Calculated properties

ordered Na$_{0.5}$Li$_{0.5}$S [P6$_3$/mmc, No. 194], uniaxial strain ∥ [1-100]: -0.8% / GGA-PBE / hole effective mass (harmonic mean over directions) 0.727 m_0
TaSi$_5$C$_6$ [P3m1, No. 156], (11-20) in-plane biaxial strain of -2.4% / r²SCAN / volume 10.6 A^3/atom
HfZr$_2$Cr [Pmmm, No. 47], (010) in-plane biaxial strain of -1% / GGA-PBEsol / volume 19.0 A^3/atom
SiSn [Pm-3m] / LDA / electronic DOS in a window of about ±0.2 eV centered on the Fermi energy 0.564 states/eV per atom / average band velocity magnitude at E$_F$ 13.36 10⁵ m/s
ordered In$_{0.5}$Al$_{0.5}$N [P3m1, No. 156] / HSE06+D3(BJ) / calculated minimum direct band gap 1.730 eV; vs experiment: In0.5Al0.5N (alloy, wurtzite, P63mc): optical gap = 2.56 eV (film, sputtered on sapphire, degenerate n-type 10^20-10^21 cm-3, Burstein-Moss shifted)
TiNbC$_2$ [P4/mmm, No. 123] / GGA-PBE / volume 10.7 A^3/atom
ZnO [F-43m] / rigid-ion Morse (force field) / Voigt–Reuss–Hill shear modulus 37.98 GPa / Young's modulus (Voigt–Reuss–Hill average) 105.2 GPa / elastic stiffness c11 171.9 GPa / elastic stiffness c12 141.5 GPa / elastic stiffness c44 68.87 GPa; vs experiment: ZnO (wurtzite, P63mc): shear modulus = 43 GPa (single crystal, average computed from measured stiffnesses), Young's modulus = 126 GPa (Voigt average from measured single-crystal stiffnesses)
ordered Mg$_{0.75}$Zn$_{0.25}$O [P2$_1$/m, No. 11] / GGA-PBE / a 5.224 Å / cell parameter along the b axis 3.022 Å / c-axis length 10.02 Å / mass density 4.313 g/cm3 / mean NN distance 2.122 Å / conventional-cell β 99.98 degrees
LaYAl2S6 [R32] / GGA-PBEsol / mass density 4.044 g/cm3 / mean NN distance 2.449 Å / a 6.674 Å / c-axis length 15.14 Å / avg. NN distance at the S site (2 neighbors) 2.382 Å
FeCo$_2$NiB$_4$ [Pm, No. 6], (100) in-plane biaxial strain of -3% / MACE-MPA-0 (machine-learned potential) / volume 7.5 A^3/atom
HfTa$_2$C$_3$ [C2/m, No. 12], uniaxial strain ∥ [010]: +1.5% / GGA-PBE / electronic DOS in a window of about ±0.4 eV centered on the Fermi energy 0.284 states/eV per atom / total energy per atom referenced to zero strain 3.755 meV per atom / σ$_{uniaxial}$ (tensile > 0) 6.988 GPa
AgBiO$_2$ [Pmc2$_1$, No. 26], (001) in-plane biaxial strain of -1% / GGA-PBE / distance from Ag to its farthest first-shell neighbor 2.544 Å